Computed values

| formula | system | functional | remark | result |
|---|---|---|---|---|
| In-Ga-Zn oxide (amorphous, 2:1:2 metal atomic ratio) | O atom (bonded to 2 In, 1 Ga and 1 Zn at 1.95 to 2.14 Å), melt-quench model no. 4, without defects | LAK on r2SCAN geometries | such values missed their lab check; a learned potential made the glass; the sign means little, as η is near 1 | quadrupole coupling C_Q of ¹⁷O -1.25 MHz |
| Ca-Zr co-doped wurtzite GaN with 16.7% Ca and 16.7% Zr on the cation sites | stress-free, Ga₃₂Ca₈Zr₈N₄₈ SQS supercell, one configuration, monodomain | DFT-r2SCAN | not checked against measurements | piezoelectric constant e33 1.37 C/m²; piezoelectric constant e31 -0.59 C/m²; piezoelectric constant e15 -0.28 C/m²; piezoelectric constant e31,f of a clamped film -1.28 C/m² |
| O interstitial at the (111) twin boundary in MnP-type NiSi | solute concentration at the boundary of 1 atom/1.14 nm² | DFT-PBEsol | not checked against measurements; the cut leaves faces that lie above the crystal's plain ones | Rice-Wang change in the work of separation per solute atom (negative if embrittling) (solute left where the cleavage finds it) -1.34 eV |
| Hf–Ir pair (neutral atoms, isolated) | lowest state identified, atoms colliding head-on, vs. initial relative kinetic energy | scalar-relativistic LDA | not checked against measurements; lacks spin-orbit coupling, which matters here | distance of closest approach (at 1 eV) 1.638 Å; distance of closest approach (at 3 eV) 1.607 Å; distance of closest approach (at 10 eV) 1.525 Å; distance of closest approach (at 30 eV) 1.390 Å; distance of closest approach (at 100 eV) 1.186 Å |
| InGaZnO4 (R3m) with Ta on 25% of the Ga sites (3.1×10²¹ cm⁻³) | crystal with Ga and Zn in separate layers, periodic array of neutral dopants, at the undoped r2SCAN lattice, no spin-orbit coupling | DFT-r2SCAN | the same calculation in HSE06 missed its lab check; dopant states pin the Fermi level, so the carrier count is an estimate | rise of the absorption edge (undoped host with as many electrons in rigid bands) 2.207 eV; optical effective mass (undoped host with as many electrons in rigid bands) 0.685 m_e; unscreened plasma energy (undoped host with as many electrons in rigid bands) 2.80 eV |
| dissociative electron attachment to gas-phase AlCl₃(AsH₃) giving AlCl₂(AsH₃)⁻ (a weakly bound complex of fragments) + Cl | - | r2SCAN-D4//ωB97X-D3(BJ) | not checked against measurements | thermochemical threshold energy at 0 K 3.29 eV |
| bare (110) face of tungsten | reaction Mo(CO)6 → Mo(CO)5* + CO* at a full inhibitor layer of ethanethiol (bound by EtSH → C2H5S* + ½ H2; 6.1 per nm²), 1.48 nm² surface unit cell, gas-phase pressure of 10 Pa | transition-state theory on r2SCAN+rVV10 | not checked against measurements; the inhibitors move aside, over an unknown barrier; with estimated vibrations | log10 of the net rate per site in s⁻¹, ignoring competing reactions (150 °C) -26.2; log10 of the net rate per site in s⁻¹, ignoring competing reactions (250 °C) -21.7; log10 of the net rate per site in s⁻¹, ignoring competing reactions (350 °C) -18.6 |
| removal of OH from gaseous IrF₃(OH) to leave IrF₃ | - | r2SCAN-D4//ωB97X-D3(BJ) | not checked against measurements | bond dissociation energy at 0 K 3.58 eV |
| In-Ga-Zn oxide (amorphous, 2:2:1 metal atomic ratio) | O atom (of a hydroxyl; neighbours Ga at 1.97 Å (which has 5 O), Zn at 2.08 Å (4 O), In at 2.32 Å (3 O); H at 0.987 Å; 0.99 Å from the defect) at interstitial H (charge -1; as a hydroxyl; nearest metals Ga at 2.4 Å, Zn at 2.4 Å, Ga at 2.6 Å, In at 2.8 Å and Zn at 2.9 Å) | LAK ΔSCF on r2SCAN geometries | a learned potential made the glass; it may ionize in a larger cell; metals trap two of the electrons, and in HSE06 such forms are almost never as stable as charge +1; without the cell's charged background, about 0.2 eV higher per unit of positive charge | core-level O 1s binding-energy shift (relative to its element's mean in the defect-free film) 1.79 eV |
| a free-standing (110) film of 6 cation layers cut from tetragonal (P42/nmc) HfO2 | indexed on a 3.6 × 3.6 × 5.2 Å cell, in-plane lattice relaxed, with areas as cut, bare, held to its symmetry | r2SCAN+rVV10 | not checked against measurements; keeps its phase only while its symmetry is held | surface energy (mean of both faces) 2.19 J/m²; energy relative to the bulk monoclinic (P21/c) phase 719.8 meV per cation; magnitude of the difference between its faces' vacuum levels 0.00 eV |
| wurtzite Al₀.₆₇Sc₀.₃₃N(0001) film sandwiched between two Pt(001) electrodes under short-circuit boundary conditions | film: 8 cation layers, single domain, alloy ordering: zigzag minority-cation chains, electrodes: FCC Pt strained to film, interfaces: abrupt | RPBE on r2SCAN+rVV10 geometries | the same calculation in r2SCAN+rVV10 missed its lab check; the electrode is strained by up to 5.8%; includes any change in the interface's bonding | change in the electron barrier on polarization switching (pointing away from the electrode minus toward it) -0.19 eV |
| CH₃CH₂CHC* → CH₂CH₂CHC* + H* on Rh(211) | - | harmonic transition-state theory on r2SCAN+rVV10//rev-vdW-DF2 | the same calculation in rev-vdW-DF2 missed its lab check on barriers; the slab's lower magnetic state isn't used | log10 of the forward rate constant in s⁻¹ (200 °C) 7.6; log10 of the forward rate constant in s⁻¹ (300 °C) 8.4; log10 of the forward rate constant in s⁻¹ (400 °C) 8.9; log10 of the backward rate constant in s⁻¹ (300 °C, per site at unit coverages) 6.6 |